Computed values

OH adsorbed on the Ir(111) surface precovered with 5.8 × 10^14 O atoms/cm², A = 1.03 nm² / rev-vdW-DF2 (remark: this method missed its lab check on clean surfaces) / formation energy (against H2O(g) and H2(g)) 0.18 eV / change in adsorption energy from the clean surface (positive if weaker) -0.02 eV
O_i in a-In-Ga-Zn-O (In:Ga:Zn = 2:3:1), where at net charge 0 the defect is a peroxide dumbbell, its two O ends bound to Ga at 1.93/1.96 Å and 2.00/2.07 Å respectively / HISS (remark: a learned potential made the glass; not checked against measurements, and a related check on crystals missed; a single hole may be bound too weakly; one site in one model; includes a lasting rearrangement of the glass) / effective correlation energy U -1.17 eV
bixbyite In2O3, Ag incorporated on the In sublattice (Ag_{In}), indium site of C2 point symmetry, uncharged, [defect] = 1 × 10²⁶ m⁻³ / PBEsol (partly with r2SCAN force constants) + T-matrix and Boltzmann transport (remark: the same calculation in r2SCAN missed its lab check; the change in the bonds probably reaches beyond the atoms calculated) / mean phonon-defect scattering rate from the force-constant change alone (0.5 THz) 0.016 ns⁻¹ / mean phonon-defect scattering rate from the force-constant change alone (1 THz) 0.23 ns⁻¹ / mean phonon-defect scattering rate from the force-constant change alone (1.5 THz) 1.1 ns⁻¹ / mean phonon-defect scattering rate from the force-constant change alone (2 THz) 4.2 ns⁻¹ / mean phonon-defect scattering rate from the force-constant change alone (3 THz) 22 ns⁻¹ / mean phonon-defect scattering rate from the force-constant change alone (4 THz) 30 ns⁻¹
gas-phase reaction HfCp2Cl2 + Si(OH)(CH3)(OSiH3)2 → Hf(OSi(CH3)(OSiH3)2)CpCl2 + CpH, second reactant: a molecular model of a silanol beside a methyl; surface modeled: a low-k organosilicate / ωB97X-D3(BJ) / reaction entropy at 298 K and 1 bar -11.0 J/(mol K) / zero-point contribution to the reaction enthalpy -3.6 kJ/mol
perovskite-phase SrHfO3, (111) layer, +2% equibiaxial strain, P21/c monodomain, pc axes a ≤ b ≤ c, constant-strain conditions at 0 K / r2SCAN+rVV10 with PBEsol's Born charges and ε∞ (remark: not checked against measurements) / mean static permittivity 31.2 / static permittivity normal to the film 27.0 / static permittivity along a 30.5 / static permittivity along b 30.5 / static permittivity along c 32.5
intermediate in the aqueous cleavage of the Ge-Si bond of Ge(SiH3)2F-SiH3 (a cluster model of SiGe) by water, 3 further explicit waters, in pure water, associative path; at this point: adduct / B3LYP-D4/C-PCM (remark: a structure keeps a stray imaginary mode) / Ge-Si distance (bond to the leaving group) 2.395 Å / Ge-O distance (new bond) 2.513 Å / angle between the new bond and the bond to the leaving group 83 degrees
magnesium and titanium co-doped AlN, hexagonal BN-like polymorph with planarity enforced, 4.17% and 4.17% of cation sites respectively, fully relaxed Al44Mg2Ti2N48 supercell, one special quasi-random structure / r2SCAN+rVV10 / mean Bader charge of Al 2.53 e / mean Bader charge of Mg 1.71 e / mean Bader charge of Ti 2.07 e / mean Bader charge of N -2.47 e
W(CO)6 adsorbed on bare TiN(100), coverage 0.86 per nm², intact / r2SCAN+rVV10 / net Bader charge on the adsorbate -1.32 e / work function change on adsorption 1.07 eV
α-cristobalite SiO2(101) with 4.9 single silanols per nm², etch step F2(g) → F (near the surface, with no covalent bond to it) + F (on the site's own Si), with none of the surface's bonds parted, where F isn't free, but shares its unpaired electron with O, 2.1 Å away (the first reaction of F2 near the Si-O back bond of (*O)3SiF), 1.63 nm² cell / rev-vdW-DF2//r2SCAN+rVV10 (remark: r2SCAN+rVV10 missed its lab check on barriers; a lower path may exist; a spin crossing wasn't calculated; another bond may react more easily; its electronic state is in doubt) / reverse barrier 0.38 eV
H2O adsorbed on bare cubic TaN(100), distorted, coverage 0.65 per nm², reacted: split into OH (on Ta) and H (on N), 1 O-H bond opened / RPBE (remark: the same calculation in r2SCAN+rVV10 missed its lab check; the thin slab distorts; the surface is metastable, as it has a lower form; other products may be lower) / reactive adsorption energy from the gas (negative if exothermic) -2.78 eV
Al in place of Hf at the 180° domain wall on (100) in polar orthorhombic (Pca21) Hf0.5Zr0.5O2, with the tetragonal pattern kept and the polar layers in register, cations ordered in planes that alternate along c, charge -1, defect at (0, 0, 0) of the non-polar parent's cell, one defect per 51 Å² of wall / LDA on r2SCAN+rVV10 geometries (remark: not checked against measurements; the two domains differ here, though by symmetry they shouldn't; uncorrected for its images' field, which can attract the wall) / size of its energy difference between the two domains 0.031 eV
Mo(110) with adsorbed MoO2Cl / rev-vdW-DF2 (remark: this method missed its lab check on binding energies; some starts fell apart, so it may be short-lived) / harmonic free energy of adsorption at 10 Pa (200 °C) -4.03 eV / harmonic free energy of adsorption at 10 Pa (300 °C) -3.73 eV / harmonic free energy of adsorption at 10 Pa (400 °C) -3.44 eV